First-principles data

Task: estimate the DFT-PBEsol result for ordered CuCd₀.₅Zn₀.₅O₂ (P4/mmm, tetragonal).
Answer: incompressibility 176 GPa

Q: What does PET-OMat-S (machine-learned potential) give for Fe₆CoPt (P4/mmm, tetragonal)?
A: The incompressibility is 166 GPa.

Task: estimate the PET-OMat-S (machine-learned potential) result for RuCuAl4 (I422).
Answer: incompressibility 76 GPa

Task: estimate the MACE-MPA-0 (machine-learned potential) result for NaMnVF₆ (P4₂nm, tetragonal).
Answer: incompressibility 67 GPa

Q: What does PET-MAD-S 1.6 (machine-learned potential) give for Hg₂PbSe₂Te (Immm, orthorhombic)?
A: The incompressibility is 49 GPa.

Q: What does DFT (LDA) give for CuAu-ordered InGaSb2 (P-4m2)?
A: The incompressibility is 51 GPa.

Task: estimate the PET-MAD-S 1.6 (machine-learned potential) result for TiNb2TaC4 (P2/m).
Answer: incompressibility 236 GPa

Task: estimate the MACE-MPA-0 (machine-learned potential) result for ZrGeN2 (P4/mmm).
Answer: incompressibility 151 GPa

Task: estimate the SevenNet-l3i5 (machine-learned potential) result for Hf₂ZrNbO₈ (Amm2, orthorhombic).
Answer: incompressibility 167 GPa

Q: What does DFT-PBEsol give for ordered Ge₀.₇₅Si₀.₂₅ (P4̄m2, tetragonal)?
A: The incompressibility is 74 GPa.

Task: estimate the SevenNet-l3i5 (machine-learned potential) result for ordered Ga₀.₂₅In₀.₇₅N (P4̄3m, cubic).
Answer: incompressibility 138 GPa

Task: estimate the PET-MAD-S 1.6 (machine-learned potential) result for TiSiC2 (P63mc).
Answer: incompressibility 183 GPa

Q: What does DFT (LDA) give for ordered Sn₀.₂₅Si₀.₇₅C (P4̄3m, cubic)?
A: The incompressibility is 205 GPa.

Q: What does PET-OMAD-S (machine-learned potential) give for Cu (Fm-3m)?
A: The incompressibility is 152 GPa.
Measurements on Cu (Fm-3m) find a bulk modulus of 137.8 GPa.

Q: What does DFT (LDA) give for nickel disilicide (NiSi₂) (Fm3̄m, cubic)?
A: The incompressibility is 165 GPa.

Q: What does MACE-MPA-0 (machine-learned potential) give for ordered AgInTe₀.₅Se₁.₅ (Fmm2, orthorhombic)?
A: The incompressibility is 39 GPa.